InSe, sheet, two layers, parallel, Se over In
functional: HSE06
ionization energy: 6.10 eV

InS, freestanding sheet
functional: r2SCAN+D3(BJ)
ionization energy: 6.70 eV

SbGaSe2Te, freestanding sheet
functional: PBE+D3(BJ)
remark: doubtful
ionization energy: 4.40 eV

PbBr2, sheet
functional: HSE06@PBE
ionization energy: 7.61 eV

WSSe, sheet, two layers, parallel, S over W
functional: r2SCAN+rVV10
remark: doubtful
ionization energy: 4.56 eV

Zn2PBr, freestanding sheet, two monolayers in the same orientation, bromine above zinc
functional: HSE06
remark: doubtful
ionization energy: 4.51 eV

SnS2, freestanding sheet, bilayer, 180° twist, S on top of S
functional: PBE+D3(BJ)
ionization energy: 6.74 eV

WSe2, freestanding sheet
functional: rev-vdW-DF2
ionization energy: 5.32 eV

Sb2Se2Te, sheet
functional: LDA
remark: doubtful
ionization energy: 5.12 eV

MoSe2, freestanding sheet, bilayer, 180° twist, Se on top of Se
functional: PBE+SOC
ionization energy: 5.25 eV

WS2, freestanding sheet, bilayer, 180° twist, S on top of S
functional: PBE+D3(BJ)
ionization energy: 5.47 eV

Ga2SeS, sheet
functional: HSE06
remark: doubtful
ionization energy: 6.74 eV